We ran HSE on a Cu atom occupying a B lattice site in cubic boron nitride (in its lowest form at each charge) (remark: not checked against measurements) and found that its Ω_rel for q = -2 with E_F at the valence-band maximum is 10.2 Å^3, its Ω_rel for q = -2 with E_F at the conduction-band minimum is 9.1 Å^3, its strain derivative of the defect formation energy, dE_f/dε, for biaxial tension in the (001) plane, q = -2, E_F at the VBM is -400 meV/% and its strain coefficient of the formation energy for uniaxial stress along [110], tension positive, charge state q = -2, E_F = VBM is -202 meV/%. When Hf on Si's site in beta-Si3N4 (P63/m) (net spin 0 μB at charge 0 and 1 μB at charge -1) is calculated with HSE (remark: such values missed their lab check), the Franck–Condon shift d_FC in charge state 0, from the geometry of charge state -1 is 1.09 eV, the S_HR in charge state 0, from the geometry of charge state -1 is 26, the effective phonon energy ħΩ in charge state 0, along the 0/-1 configuration coordinate is 36 meV, the Franck–Condon shift d_FC in charge state -1, from the geometry of charge state 0 is 0.84 eV, the S_HR in charge state -1, from the geometry of charge state 0 is 21 and the effective phonon energy ħΩ in charge state -1, along the 0/-1 configuration coordinate is 33 meV. When N_O in amorphous In-Ga-Zn-O (In:Ga:Zn = 3:2:1) (O site with Ga–O = 1.84 Å and In–O = 2.08, 2.11 Å before defect formation) is calculated with HSE (remark: a learned potential made the glass; not checked against measurements, and a related check on crystals missed; a single hole may be bound too weakly; one site in one model), the transition level ε(+/0) measured down from the CBM is 0.52 eV, the transition level ε(0/−) measured down from the CBM is 0.20 eV, the transition level ε(+/0) measured from the VBM is 1.94 eV and the transition level ε(0/−) measured from the VBM is 2.26 eV. When the gas-phase ligand exchange WCl5 + SiH2Cl2 → WHCl4 + SiHCl3 is calculated with r2SCAN-D4//ωB97X-D3(BJ) (remark: not checked against measurements; strong spin-orbit coupling is left out), the enthalpy of activation at 298 K (doublet pathway, from separated reactants) is 53.4 kJ/mol.